1. SnSSe, 2D sheet: HSE06 (remark: doubtful) IP 6.53 eV